r2SCAN meta-GGA gives the (001) facet of ordered HgSe0.5S0.5 in P-4m2 a surface energy per unit area of 0.2 J/m2.

HSE06 with spin-orbit coupling where it matters, at 300 K predicts that SrBe3O4 in P-62c has a hole density-of-states effective mass (HSE06) of 2.44 mₑ.

r²SCAN+U+rVV10 gives Cu2VO5 in P21/c a mass density of 4.29 g/cm^3 and a signed distance to the hull of all other phases (positive above) of 104 meV atom⁻¹.

r2SCAN meta-GGA predicts that the (0001) facet of Co2AlSi2 in P-3m1 (no spin) has a surface energy per unit area of 1.8 J/m2.